| Compound | Symmetry | System | Functional | Remark | Result |
|---|---|---|---|---|---|
| TaNbCrRu | - | (110) surface slab, ~11 Å thick, outermost Cr replaced by Mn | r2SCAN-L | doubtful | density of states within about 0.2 eV of the Fermi energy 0.760 states/eV per atom |
| Pd2PtAu7Ag | Cm | - | r2SCAN | - | average bond length from Au to its 12 closest atoms 2.879 Å; average bond length from Pt to its 12 closest atoms 2.862 Å |
| AuAg2In | P-3m1 | - | r2SCAN | doubtful | density of states within about 0.4 eV of the Fermi energy 0.263 states/eV per atom |
| stibnite diantimony trisulfide | Pnma | As_S defect (2-fold site), substitution level 1/24 | PET-OMat-S (machine-learned potential) | doubtful: it includes the strain energy of another functional's geometry | substitution energy 1.26 eV |
| CoNiSi2 | P2_1 | (100) surface plane, 4.4 Å thin film | PBEsol | - | specific surface energy 1.61 J m-2 |
| Ta5Nb2 | - | (101) film, about 10 Å thick ({710} on the underlying cubic axes), with V for the outermost Ta | PBEsol | - | average nearest-neighbour interatomic distance 2.713 Å; z_max − z_min of the atomic positions 8.513 Å; distance from a substituted site to the nearest host atom in the film 2.585 Å |
| In4Ga2P3Sb3 | P1 | Va_In (q = 0) defect (site 1 of 4), 36-atom supercell, referenced to the pure elements | LDA | doubtful: it includes the strain energy of another functional's geometry | formation energy E_f 2.53 eV |
| Ta4FeP | P4/mcc | Ni_Fe defect, substitution level 1/4 | PBEsol+DMFT | - | highest long-lived on-site d-electron moment in the paramagnetic (PM) phase 0.195 Bohr magnetons; maximum instantaneous local moment of a d shell 1.735 Bohr magnetons |